Relaxed structures from a DFT study of Si on As's site at the As core of the perfect 60° dislocation in GaAs (F-43m)

They can include metastable forms and reference structures, such as a clean host or a free molecule. Learned potentials proposed many of the starting structures, and made any amorphous part.

The defect in the dipole's cell (As287Ga288Si, charge -1), relaxed in r2SCAN:
576
Lattice="18.9511 -19.7375 -0.8986 22.6495 19.7375 0.508 0 0 16.0337" pbc="T T T"
As 24.822 -0.431 -0.228
As 23.016 -3.707 0.013
Ga 18.34 -2.884 0.003
Ga 25.32 -2.868 0.015
Ga 23.18 -6.171 0.142
As 16.11 -3.759 0.091
As 20.652 -16.863 0.211
Ga 23.034 -16.029 0.207
As 23.194 -13.56 0.237
As 25.608 -10.272 0.232
Ga 20.929 -9.453 0.223
As 20.875 -6.992 0.164
As 27.958 -6.917 0.207
Ga 16.267 -6.197 0.227
As 30.335 -3.431 0.189
Ga 16.129 -16.036 0.269
As 16.279 -13.582 0.327
Ga 25.557 -12.765 0.253
Ga 18.584 -12.742 0.267
As 18.626 -10.286 0.267
Ga 27.953 -9.438 0.271
Ga 30.298 -5.988 0.272
Ga 14.07 -9.476 0.388
As 14.011 -7.056 0.387
Ga 11.635 -3.023 0.411
As 11.13 -0.644 0.388
As 11.79 -10.294 0.516
Ga 32.875 -2.735 0.495
Ga 9.484 -6.356 0.612
As 7.167 -7.043 0.72
As 9.452 -3.974 0.733
As 40.429 -0.439 0.665
As 33.503 -0.315 0.739
Ga 35.916 0.446 0.695
As 36.465 2.868 0.839
Ga 5.17 -2.865 0.871
Ga 1.204 0.437 1.048
Ga 32.14 3.973 1.01
Ga 34.45 7.043 0.965
As 5.711 -0.446 1.077
Ga 8.141 0.333 1.07
As 8.827 2.749 1.144
As 29.904 3.113 1.145
As 32.134 6.36 1.062
As 11.316 6.003 1.249
Ga 27.563 7.081 1.241
Ga 29.818 10.29 1.163
Ga 11.356 3.447 1.262
Ga 13.649 6.923 1.325
As 13.656 9.447 1.275
As 27.525 9.499 1.258
Ga 16 10.272 1.349
Ga 25.332 13.587 1.34
Ga 25.444 3.746 1.413
As 18.403 6.151 1.407
As 25.314 6.191 1.354
Ga 20.708 6.982 1.403
As 20.667 9.443 1.377
Ga 22.972 10.281 1.352
As 23.025 12.737 1.382
As 16.061 12.761 1.355
Ga 18.422 13.557 1.398
As 25.498 16.037 1.425
As 14.442 -0.551 1.538
As 16.249 2.831 1.459
As 23.21 2.862 1.504
Ga 18.549 3.684 1.49
As 18.618 16.021 1.459
Ga 20.995 16.862 1.467
As 21.363 -0.441 1.75
Ga 16.668 0.379 1.665
Ga 23.617 0.423 1.733
As 28.274 -0.354 1.774
As 19.526 -3.718 2.029
Ga 21.797 -2.882 1.989
As 26.605 -3.653 2.064
Ga 14.93 -2.936 2.071
Ga 28.948 -2.767 2.122
Ga 30.269 0.908 2.069
Ga 19.544 -16.025 2.224
Ga 22.044 -12.735 2.242
As 22.096 -10.269 2.23
Ga 24.424 -9.451 2.225
As 17.424 -7.017 2.229
As 24.39 -6.975 2.162
Ga 19.7 -6.173 2.161
Ga 26.715 -6.134 2.187
As 17.206 -16.885 2.26
As 19.714 -13.566 2.263
Ga 15.186 -12.729 2.347
As 29.118 -10.316 2.294
Ga 17.487 -9.462 2.278
As 31.474 -6.884 2.308
As 15.202 -10.296 2.375
Ga 12.871 -6.264 2.412
As 12.746 -3.852 2.398
Ga 10.643 -9.516 2.539
Ga 33.851 -6.121 2.454
As 34.011 -3.635 2.506
As 10.613 -7.12 2.595
Ga 36.448 -2.862 2.569
Ga 6.079 -6.206 2.749
As 36.971 -0.433 2.687
Ga 39.356 0.42 2.678
Ga 8.464 -3.101 2.783
Ga 32.572 0.733 2.787
As 6.157 -3.775 2.856
Ga 35.468 3.788 2.865
As 35.545 6.208 2.946
As 2.271 -0.419 3.049
As 33.175 3.087 2.982
As 9.048 -0.729 3.099
Ga 4.653 0.432 3.076
As 5.211 2.862 3.11
Ga 7.659 3.622 3.141
Ga 31 7.121 3.089
As 30.967 9.521 3.146
Ga 28.762 3.909 3.166
As 7.761 6.116 3.164
As 28.72 6.315 3.228
Ga 10.14 6.89 3.233
As 12.665 2.701 3.305
As 24.113 9.458 3.349
Ga 12.486 10.321 3.258
Ga 26.396 10.309 3.278
As 26.427 12.743 3.328
Ga 13.141 0.224 3.42
As 26.598 2.917 3.423
Ga 14.984 3.631 3.421
As 14.876 6.121 3.353
As 21.882 6.161 3.412
Ga 17.203 6.965 3.397
Ga 24.161 7.01 3.362
As 17.177 9.443 3.362
Ga 19.506 10.263 3.381
As 19.568 12.728 3.399
Ga 21.899 13.563 3.396
Ga 24.428 16.885 3.441
As 19.763 2.857 3.519
Ga 22.036 3.704 3.492
As 22.091 16.021 3.462
As 17.897 -0.449 3.719
Ga 20.155 0.409 3.712
Ga 27.043 0.502 3.726
As 24.824 -0.43 3.781
As 23.02 -3.707 4.022
Ga 18.335 -2.883 4.008
Ga 25.322 -2.867 4.024
As 16.1 -3.757 4.095
As 20.652 -16.862 4.22
Ga 23.033 -16.027 4.218
As 23.194 -13.558 4.246
As 25.608 -10.27 4.24
Ga 20.93 -9.454 4.232
As 20.877 -6.993 4.173
As 27.958 -6.916 4.215
Ga 16.269 -6.197 4.233
Ga 23.182 -6.171 4.151
As 30.336 -3.431 4.198
Ga 16.13 -16.037 4.278
As 16.281 -13.583 4.336
Ga 25.556 -12.762 4.261
Ga 18.585 -12.743 4.276
As 18.628 -10.288 4.277
Ga 27.953 -9.436 4.279
Ga 30.298 -5.988 4.281
Ga 14.072 -9.479 4.395
As 14.013 -7.058 4.398
Ga 11.644 -3.024 4.426
As 11.136 -0.646 4.399
As 11.788 -10.288 4.52
Ga 32.875 -2.736 4.504
Ga 9.478 -6.368 4.629
As 7.162 -7.046 4.734
As 9.467 -3.986 4.75
As 40.427 -0.439 4.674
As 33.502 -0.316 4.747
Ga 35.916 0.444 4.704
As 36.466 2.865 4.848
Ga 5.17 -2.861 4.885
Ga 32.141 3.974 5.018
Ga 34.449 7.046 4.97
As 5.709 -0.443 5.084
Ga 8.139 0.325 5.083
Ga 1.202 0.439 5.059
As 32.134 6.361 5.07
As 8.825 2.744 5.15
As 29.904 3.114 5.153
Ga 29.818 10.286 5.174
Ga 11.357 3.446 5.273
As 11.315 6.002 5.258
Ga 13.649 6.922 5.334
Ga 27.564 7.08 5.25
As 13.655 9.446 5.283
As 27.524 9.499 5.267
Ga 25.333 13.588 5.35
Ga 25.444 3.747 5.421
As 18.403 6.152 5.415
As 25.315 6.191 5.362
Ga 20.709 6.982 5.412
As 20.668 9.444 5.385
Ga 15.999 10.271 5.357
Ga 22.973 10.282 5.361
As 23.026 12.738 5.39
As 16.06 12.76 5.363
Ga 18.42 13.556 5.406
As 25.499 16.039 5.429
As 16.25 2.832 5.469
As 23.21 2.862 5.512
Ga 18.551 3.685 5.498
As 18.614 16.02 5.468
Ga 20.989 16.862 5.475
As 14.444 -0.548 5.551
Ga 16.671 0.381 5.675
Ga 23.618 0.423 5.741
As 21.364 -0.44 5.758
As 28.275 -0.353 5.783
As 19.524 -3.718 6.033
Ga 21.796 -2.881 5.995
As 26.605 -3.653 6.073
Ga 14.93 -2.935 6.081
Ga 28.949 -2.766 6.131
Ga 30.269 0.909 6.079
Ga 19.545 -16.025 6.234
As 22.096 -10.269 6.239
Ga 24.425 -9.451 6.235
As 17.423 -7.016 6.237
As 24.39 -6.975 6.172
Ga 19.7 -6.173 6.169
Ga 26.716 -6.134 6.196
As 17.206 -16.885 6.27
As 19.715 -13.566 6.273
Ga 22.045 -12.735 6.252
As 29.118 -10.314 6.301
Ga 17.486 -9.461 6.285
As 31.474 -6.883 6.316
Ga 15.186 -12.729 6.355
As 15.203 -10.295 6.384
Ga 12.871 -6.265 6.422
As 12.747 -3.853 6.412
Ga 10.644 -9.517 6.548
Ga 33.851 -6.12 6.463
As 34.012 -3.635 6.515
As 10.614 -7.121 6.608
Ga 36.449 -2.862 6.58
As 36.971 -0.433 6.697
Ga 39.356 0.42 6.688
Ga 6.078 -6.206 6.768
Ga 8.462 -3.101 6.798
Ga 32.572 0.733 6.796
As 6.155 -3.775 6.865
Ga 35.468 3.789 6.871
As 33.175 3.088 6.99
As 35.544 6.21 6.952
As 9.041 -0.731 7.112
As 2.273 -0.419 7.056
Ga 4.656 0.432 7.091
As 5.212 2.863 7.118
Ga 7.661 3.624 7.149
Ga 30.999 7.122 7.098
Ga 28.761 3.909 7.175
As 7.762 6.117 7.17
As 28.72 6.315 7.237
Ga 10.14 6.893 7.241
As 30.967 9.521 7.157
As 12.666 2.702 7.315
Ga 12.486 10.322 7.266
Ga 26.396 10.309 7.289
As 26.426 12.743 7.338
Ga 13.144 0.225 7.437
As 26.598 2.918 7.432
Ga 14.984 3.633 7.43
As 14.877 6.122 7.362
As 21.882 6.161 7.421
Ga 17.203 6.966 7.405
Ga 24.161 7.01 7.371
As 17.177 9.444 7.37
As 24.113 9.458 7.357
Ga 19.506 10.263 7.389
As 19.568 12.729 7.407
Ga 21.898 13.563 7.404
Ga 24.424 16.886 7.447
As 19.764 2.858 7.528
Ga 22.037 3.705 7.501
As 22.088 16.021 7.468
As 17.899 -0.447 7.727
Ga 20.156 0.41 7.72
Ga 27.043 0.502 7.734
As 24.823 -0.43 7.789
As 23.016 -3.707 8.03
Ga 18.339 -2.882 8.013
Ga 25.32 -2.867 8.032
As 16.107 -3.756 8.099
As 20.653 -16.863 8.229
Ga 23.035 -16.029 8.228
As 25.609 -10.272 8.249
Ga 20.929 -9.453 8.241
As 20.875 -6.992 8.182
As 27.958 -6.917 8.224
Ga 16.266 -6.196 8.24
Ga 23.18 -6.171 8.159
As 30.336 -3.431 8.207
Ga 16.129 -16.035 8.287
As 16.279 -13.581 8.346
As 23.195 -13.56 8.255
Ga 25.558 -12.765 8.27
Ga 18.584 -12.742 8.285
As 18.626 -10.286 8.286
Ga 27.954 -9.437 8.288
Ga 30.299 -5.988 8.29
Ga 14.071 -9.476 8.403
As 14.011 -7.056 8.41
Ga 11.638 -3.031 8.445
As 11.136 -0.651 8.402
As 11.789 -10.292 8.527
Ga 32.875 -2.735 8.513
Ga 9.483 -6.363 8.647
As 7.165 -7.043 8.749
As 40.43 -0.439 8.683
Ga 35.916 0.446 8.712
As 9.458 -3.983 8.761
As 33.503 -0.315 8.756
Ga 5.16 -2.861 8.896
As 36.465 2.868 8.856
Ga 32.14 3.974 9.026
Ga 34.449 7.044 8.977
As 5.716 -0.445 9.093
Ga 8.147 0.329 9.105
Ga 1.206 0.437 9.068
As 32.134 6.361 9.079
As 8.832 2.751 9.154
As 29.904 3.113 9.161
Ga 29.818 10.29 9.185
Ga 11.357 3.456 9.28
As 11.316 6.009 9.265
Ga 13.65 6.926 9.342
Ga 27.563 7.081 9.259
As 13.656 9.449 9.291
As 27.525 9.499 9.277
Ga 25.444 3.746 9.43
As 18.403 6.153 9.424
As 25.314 6.191 9.371
Ga 20.709 6.983 9.42
As 20.667 9.444 9.393
Ga 16 10.273 9.366
Ga 22.972 10.281 9.369
As 23.025 12.736 9.398
As 16.061 12.762 9.371
Ga 18.422 13.557 9.415
Ga 25.33 13.587 9.361
As 25.491 16.037 9.432
As 16.251 2.835 9.477
As 23.21 2.862 9.521
Ga 18.551 3.686 9.507
As 18.618 16.021 9.477
Ga 20.995 16.862 9.485
As 14.447 -0.546 9.559
Ga 16.672 0.384 9.683
Ga 23.617 0.423 9.749
As 21.363 -0.44 9.767
As 28.274 -0.354 9.791
As 19.52 -3.717 10.042
Ga 21.793 -2.881 10.004
As 26.604 -3.654 10.081
Ga 14.933 -2.936 10.082
Ga 28.947 -2.767 10.139
Ga 30.269 0.908 10.086
Ga 19.545 -16.025 10.241
As 22.095 -10.269 10.247
Ga 24.424 -9.452 10.243
As 17.42 -7.013 10.247
As 24.389 -6.975 10.18
Ga 19.697 -6.172 10.177
Ga 26.715 -6.134 10.204
As 17.206 -16.884 10.278
As 19.714 -13.566 10.281
Ga 22.045 -12.735 10.26
As 29.118 -10.314 10.311
Ga 17.483 -9.459 10.294
As 31.475 -6.883 10.325
Ga 15.184 -12.726 10.364
As 15.199 -10.292 10.394
Ga 12.857 -6.255 10.429
As 12.757 -3.842 10.426
Ga 33.852 -6.119 10.471
As 34.013 -3.634 10.523
Ga 10.644 -9.514 10.553
As 10.609 -7.127 10.625
Ga 36.451 -2.862 10.588
As 36.972 -0.432 10.705
Ga 39.357 0.42 10.696
Ga 6.08 -6.196 10.785
Ga 32.572 0.734 10.804
As 6.158 -3.766 10.862
Ga 8.486 -3.14 10.853
Ga 35.467 3.792 10.88
As 33.174 3.088 10.999
As 35.543 6.212 10.962
As 9.047 -0.74 11.115
As 2.277 -0.421 11.065
Ga 4.663 0.427 11.099
As 5.215 2.859 11.126
Ga 30.998 7.123 11.106
Ga 7.665 3.618 11.157
Ga 28.761 3.908 11.183
As 7.763 6.114 11.18
As 28.719 6.314 11.246
As 30.967 9.52 11.166
As 12.668 2.711 11.316
Ga 10.141 6.892 11.25
Ga 12.486 10.322 11.275
Ga 26.394 10.31 11.298
As 26.428 12.743 11.346
Ga 13.137 0.231 11.437
As 26.597 2.916 11.44
Ga 14.983 3.639 11.437
As 14.879 6.127 11.37
As 21.881 6.16 11.429
Ga 17.205 6.969 11.414
Ga 24.16 7.009 11.379
As 17.179 9.446 11.378
As 24.112 9.457 11.366
Ga 19.508 10.265 11.398
As 19.57 12.73 11.416
Ga 21.9 13.563 11.413
As 19.763 2.858 11.537
Ga 22.036 3.704 11.509
As 22.095 16.021 11.479
Ga 24.435 16.883 11.459
As 17.897 -0.447 11.736
Ga 20.155 0.41 11.729
Ga 27.042 0.501 11.742
As 24.822 -0.431 11.798
As 23.016 -3.708 12.038
Ga 18.333 -2.883 12.025
Ga 25.319 -2.868 12.04
As 16.099 -3.753 12.112
As 20.653 -16.864 12.237
Ga 23.036 -16.03 12.234
Ga 20.929 -9.453 12.249
As 20.875 -6.992 12.19
As 27.958 -6.917 12.232
Ga 23.18 -6.171 12.168
As 30.335 -3.431 12.215
Ga 16.129 -16.035 12.295
As 23.195 -13.56 12.263
Ga 25.558 -12.766 12.278
Ga 18.584 -12.741 12.292
As 18.625 -10.286 12.293
As 25.608 -10.273 12.257
Ga 27.953 -9.437 12.296
Ga 16.26 -6.193 12.25
Ga 30.298 -5.988 12.298
As 16.279 -13.581 12.353
Ga 14.067 -9.47 12.413
As 14.004 -7.05 12.417
Ga 11.588 -3.041 12.439
As 11.144 -0.64 12.412
As 11.785 -10.286 12.538
Ga 32.875 -2.735 12.521
Ga 9.48 -6.295 12.649
As 40.43 -0.439 12.691
Ga 35.916 0.447 12.72
As 7.176 -7.053 12.753
Si 9.486 -3.985 12.758
As 33.503 -0.314 12.764
Ga 5.184 -2.87 12.906
As 36.465 2.869 12.864
Ga 32.14 3.975 13.035
Ga 34.448 7.049 12.988
As 5.723 -0.449 13.102
Ga 8.162 0.318 13.103
Ga 1.206 0.436 13.074
As 32.134 6.362 13.087
As 8.831 2.743 13.167
As 29.904 3.113 13.17
Ga 29.811 10.289 13.192
Ga 11.356 3.448 13.284
As 11.316 6.004 13.274
Ga 27.56 7.076 13.267
As 13.656 9.448 13.3
As 27.52 9.492 13.285
Ga 25.442 3.744 13.438
As 18.403 6.152 13.432
As 25.312 6.187 13.379
Ga 13.649 6.925 13.35
Ga 20.709 6.983 13.429
As 20.668 9.444 13.402
Ga 16 10.273 13.374
Ga 22.973 10.282 13.377
As 23.027 12.737 13.407
As 16.062 12.762 13.38
Ga 18.423 13.557 13.423
Ga 25.334 13.588 13.367
As 25.507 16.037 13.447
As 16.249 2.834 13.484
As 23.208 2.86 13.529
Ga 18.549 3.685 13.515
As 18.619 16.021 13.485
Ga 20.996 16.862 13.493
As 14.443 -0.549 13.563
Ga 16.666 0.382 13.692
As 21.362 -0.441 13.775
As 28.274 -0.354 13.8
Ga 23.616 0.421 13.758
Ga 21.793 -2.882 14.012
As 19.521 -3.718 14.051
As 26.604 -3.654 14.089
Ga 14.932 -2.934 14.105
Ga 28.947 -2.767 14.147
Ga 30.269 0.908 14.094
Ga 19.545 -16.025 14.249
As 24.389 -6.975 14.188
Ga 19.697 -6.172 14.186
Ga 26.715 -6.134 14.212
As 17.206 -16.884 14.286
As 19.714 -13.566 14.289
Ga 22.045 -12.736 14.267
As 22.095 -10.269 14.255
As 29.118 -10.315 14.319
Ga 17.484 -9.459 14.302
Ga 24.424 -9.452 14.251
As 17.42 -7.014 14.253
As 31.474 -6.883 14.333
Ga 15.184 -12.726 14.372
As 15.199 -10.293 14.4
Ga 12.855 -6.25 14.441
As 12.75 -3.837 14.42
Ga 33.852 -6.12 14.48
As 34.013 -3.635 14.531
Ga 10.644 -9.516 14.571
As 10.607 -7.13 14.615
Ga 36.451 -2.862 14.595
Ga 8.502 -3.133 14.737
As 36.972 -0.432 14.713
Ga 39.357 0.42 14.703
Ga 6.079 -6.198 14.769
Ga 32.572 0.734 14.813
As 6.175 -3.77 14.891
Ga 35.467 3.791 14.889
As 33.174 3.088 15.007
As 35.543 6.212 14.97
As 9.034 -0.746 15.139
As 2.276 -0.42 15.073
Ga 4.661 0.427 15.099
As 5.214 2.86 15.134
Ga 30.998 7.121 15.115
Ga 7.663 3.619 15.164
Ga 28.761 3.908 15.192
As 7.763 6.114 15.188
As 30.967 9.519 15.171
As 12.664 2.702 15.328
As 28.719 6.313 15.253
Ga 10.141 6.891 15.258
Ga 12.486 10.322 15.283
Ga 26.394 10.31 15.304
Ga 13.132 0.225 15.439
As 26.597 2.916 15.448
Ga 14.982 3.632 15.445
As 14.876 6.122 15.378
As 21.881 6.16 15.438
Ga 17.203 6.966 15.422
Ga 24.16 7.009 15.387
As 17.177 9.444 15.387
As 24.112 9.457 15.374
Ga 19.507 10.264 15.406
As 19.569 12.729 15.424
As 26.428 12.743 15.355
Ga 21.9 13.563 15.421
As 19.763 2.857 15.545
Ga 22.035 3.704 15.518
As 22.096 16.02 15.487
Ga 24.436 16.883 15.465
As 17.898 -0.449 15.744
Ga 20.154 0.409 15.738
Ga 27.042 0.501 15.751
